melt-quenched amorphous Y2O3-SiO2-B2O3-Al2O3 (26.9 mol% Y2O3, 20.8 mol% B2O3 and 6.2 mol% Al2O3, balance SiO2) / r2SCAN (remark: a learned potential made the glass) / low-frequency dielectric constant: 9.98
melt-quenched amorphous Si0.71Al0.29OxNy (N/(N+O) = 0.7) / r2SCAN with HSE06's shift (remark: a learned potential made the glass) / computed Tauc gap energy ET: 4.87 eV / refractive index at 633 nm: 1.901
a-B7P5W19Zr69 / r2SCAN (remark: a learned potential made the glass) / volumetric mass density: 8.220 g cm⁻³ / ⟨CN⟩: 12.0 / mean bond length: 3.058 Å / E_form: -0.0337 eV atom⁻¹
melt-quenched amorphous La0.88Si0.12O1.56 / r2SCAN+rVV10 (remark: a learned potential made the glass) / volumetric mass density: 5.960 g cm⁻³ / elastic modulus: 76.7 GPa / mean coordination of the cations: 6.27 / mean bond length: 2.401 Å / E_form: -3.62 eV atom⁻¹
melt-quenched amorphous Ge50Se39Si11 / r2SCAN with HSE06's shift (remark: a learned potential made the glass) / refractive index at 1550 nm: 3.651
melt-quenched amorphous Ge0.3Te0.4Se0.3 / r2SCAN (remark: a learned potential made the glass) / low-frequency dielectric constant: 16.3
melt-quenched amorphous Ge50S31Sb5Sn14 / r2SCAN with HSE06's shift (remark: a learned potential made the glass) / refractive index at 1550 nm: 4.353
amorphous Zn68Al26In6 oxide / r2SCAN (remark: a learned potential made the glass) / low-frequency dielectric constant: 11.3
a-Au10La18Ni72 / r2SCAN (remark: a learned potential made the glass) / volumetric mass density: 9.262 g cm⁻³ / ⟨CN⟩: 11.2 / mean bond length: 2.739 Å / E_form: -0.153 eV atom⁻¹
amorphous La50Nb37Ba13 oxide / r2SCAN (remark: a learned potential made the glass) / low-frequency dielectric constant: 21.9
amorphous La90Nb10 oxide / r2SCAN (remark: a learned potential made the glass) / low-frequency dielectric constant: 27.1
amorphous Al65Si35 oxynitride with 44% N / r2SCAN+rVV10 (remark: a learned potential made the glass) / volumetric mass density: 3.025 g cm⁻³ / elastic modulus: 176 GPa / mean coordination of the cations: 4.26 / mean bond length: 1.801 Å / E_form: -2.23 eV atom⁻¹
a-Ni0.5Au0.4P0.1 / r2SCAN (remark: a learned potential made the glass) / volumetric mass density: 13.35 g cm⁻³ / ⟨CN⟩: 11.5 / mean bond length: 2.634 Å / E_form: -0.0453 eV atom⁻¹
melt-quenched amorphous Ga12Ge7S38Te43 / r2SCAN with HSE06's shift (remark: a learned potential made the glass) / refractive index at 1550 nm: 3.584
melt-quenched amorphous Ge0.2P0.1Se0.7 / r2SCAN with HSE06's shift (remark: a learned potential made the glass) / refractive index at 1550 nm: 2.532
melt-quenched amorphous Si0.7Al0.3OxNy (N/(N+O) = 0.47) / r2SCAN (remark: a learned potential made the glass) / low-frequency dielectric constant: 7.10
melt-quenched amorphous Al0.51Sc0.35Lu0.14O1.5 / r2SCAN (remark: a learned potential made the glass) / low-frequency dielectric constant: 12.6
melt-quenched amorphous Si0.73Al0.27OxNy (N/(N+O) = 0.55) / r2SCAN (remark: a learned potential made the glass) / low-frequency dielectric constant: 7.77
melt-quenched amorphous Ge16S30Sb44Si10 / r2SCAN with HSE06's shift (remark: a learned potential made the glass; this method failed a lab check: Tauc gap, between like materials) / computed Tauc gap energy ET: 0.495 eV
amorphous Si nitride / r2SCAN with HSE06's shift (remark: a learned potential made the glass) / computed Tauc gap energy ET: 4.43 eV / refractive index at 633 nm: 2.062
amorphous B38Si32Al30 oxide / r2SCAN (remark: a learned potential made the glass) / low-frequency dielectric constant: 4.65
melt-quenched amorphous ZnO-SiO2-WO3 (20 mol% SiO2 and 20 mol% WO3, balance ZnO) / r2SCAN+rVV10 (remark: a learned potential made the glass) / volumetric mass density: 5.297 g cm⁻³ / elastic modulus: 68.5 GPa / mean coordination of the cations: 4.40 / mean bond length: 1.887 Å / E_form: -2.12 eV atom⁻¹
amorphous Si64B36 oxynitride with 26% N / r2SCAN+rVV10 (remark: a learned potential made the glass) / volumetric mass density: 2.222 g cm⁻³ / elastic modulus: 75.6 GPa / mean coordination of the cations: 3.62 / mean bond length: 1.583 Å / E_form: -2.27 eV atom⁻¹
melt-quenched amorphous SnO2-ZnO-HfO2 (27 mol% ZnO and 12 mol% HfO2, balance SnO2) / r2SCAN (remark: a learned potential made the glass) / low-frequency dielectric constant: 15.4